First-principles data

With transition-state theory on HSE06-D3(BJ)//r²SCAN+rVV10, we obtain for the reaction O-H* + Ir(MeCp)(chd) → O-Ir(chd)* + MeCpH (Ir(MeCp)(chd) = (1,3-cyclohexadiene)(methylcyclopentadienyl)iridium) on methylated amorphous SiO2 with 2.8 Si-CH3/nm² and 1.4 OH/nm² (model of SiOCH) (1.45 nm² supercell, gas pressure 10 Pa) (remark: not checked against measurements; one patch of a glass that a learned potential made; the slab may have a lower form) a Arrhenius activation energy of desorption of the gaseous product (250 °C) of 1.21 eV and a log10 of the rate constant of desorption of the gaseous product in s⁻¹ (250 °C) of 6.7.
With transition-state theory on optB88-vdW//r²SCAN+rVV10, we obtain for (diisopropylamino)silane adsorbed on a full inhibitor layer of butanethiol (bound by BuSH → C4H9S* + ½ H2; 6.1 per nm²) on bare W(110) slab (1.48 nm² supercell, gas pressure 10 Pa) (remark: not checked against measurements; with estimated vibrations) a log10 of the equilibrium fractional coverage by the intact molecule, ignoring reactions (250 °C) of -9.3.
Calculations on Mo(CO)6 adsorbed on a full inhibitor layer of butyltrihydroxysilane (bound by Si(nBu)(OH)3 → SiC4H11O3* + ½ H2; 5.6 per nm²), less one molecule per cell, on bare TiN(100) slab (1.78 nm² supercell, gas pressure 10 Pa) with transition-state theory on rev-vdW-DF2//r²SCAN+rVV10 (remark: not checked against measurements; its electronic state is in doubt; with estimated vibrations) yield a log10 of the equilibrium fractional coverage by the intact molecule, ignoring reactions (250 °C) of -8.5.
With RPBE//r²SCAN+rVV10, we obtain for the reaction CH3S* + H2 → MeSH + H* at a full inhibitor layer of methanethiol (bound by MeSH → CH3S* + ½ H2; 6.3 per nm²) on bare Ru(0001) slab (slab cell with a surface area of 1.57 nm²) (remark: r2SCAN+rVV10 missed its lab check on layers' densities and losses) an activation barrier (from the adsorbed state) of 0.81 eV, a transition-state energy (relative to the separated reactants) of 0.95 eV, a largest barrier from a minimum on the path itself of 0.89 eV, a reaction energy (from the separated reactants to the adsorbed products) of 0.68 eV, a reaction energy (from the separated reactants to the separated products) of 0.38 eV and a desorption energy of the gaseous product of -0.30 eV.
With optB88-vdW//r²SCAN+rVV10, we obtain for the reaction MoF6 → MoF4* + F* + F* at a full inhibitor layer of ethanol (bound by EtOH → C2H5O* + ½ H2; 5.9 per nm²), less one molecule per cell, on bare Mo(110) slab (slab cell with a surface area of 1.54 nm²) (remark: not checked against measurements; the inhibitors move aside, over an unknown barrier; the reference layer relaxed to a lower form) a transition-state energy (relative to the separated reactants) of -2.54 eV, an activation barrier (from the adsorbed state) of 0.89 eV and a reaction energy (from the separated reactants to the adsorbed products) of -3.49 eV.
Calculations on the reaction C4H11O3Si* + H2O → Si(nBu)(OH)3 + OH* at a full inhibitor layer of butyltrihydroxysilane (bound by Si(nBu)(OH)3 + OH* → SiC4H11O3* + H2O; 4.2 per nm²) on amorphous HfO2 film surface with an areal OH density of 6.7/nm² (slab cell with a surface area of 1.19 nm²) with optB88-vdW//r²SCAN+rVV10 (remark: r2SCAN+rVV10 missed its lab check on layers' densities and losses; one patch of a glass that a learned potential made; the reference surface relaxed to a lower form) yield a reaction energy (from the separated reactants to the adsorbed products) of -0.19 eV, a reaction energy (from the separated reactants to the separated products) of 1.34 eV and a desorption energy of the gaseous product of 1.54 eV.
Calculations on the reaction [C7H8N]* + HfCl4 → Cl* + [C7H8N]HfCl3 at a full inhibitor layer of p-toluidine (bound by toluidine → C7H8N* + ½ H2; 4.0 per nm²), less one molecule per cell, on bare Cu(111) (1.48 nm² cell) with rev-vdW-DF2//r²SCAN+rVV10 (remark: not checked against measurements; from a constrained structure, not a true saddle; the products lie above the transition state; the top may be a constrained point on the way into the layer) yield a transition-state energy (relative to the separated reactants) of 0.25 eV.
With HSE06-D3(BJ)//r²SCAN+rVV10, we obtain for the reaction N-H* + MoO2Cl2 → N-MoO2Cl* + HCl on Si(100)-(2×1), with one NH2 and one H on each dimer, and every NH2 on the same side of the row (1.18 nm² cell) (remark: r2SCAN+rVV10 missed its lab check on barriers) an activation barrier (from the adsorbed state) of 0.51 eV and a transition-state energy (relative to the separated reactants) of -0.83 eV.
Calculations on the reaction [C4H10O3Si]H* + MoCl5 → [C4H10O3Si]MoCl4* + HCl at a full inhibitor layer of butyltrihydroxysilane (bound by Si(nBu)(OH)3 + NH2* → SiC4H11O3* + NH3; 3.4 per nm²) on a-Si3N4 with 4.3 NH2/nm² and 4.3 NH/nm² (slab cell with a surface area of 1.16 nm²) with HSE06-D3(BJ)//r²SCAN+rVV10 (remark: not checked against measurements; its edge-sharing tetrahedra may be unusually reactive; one patch of a glass that a learned potential made; the slab has a lower form) yield a reaction energy (from the separated reactants to the adsorbed products) of -0.11 eV and a reaction energy (from the separated reactants to the separated products) of -0.06 eV.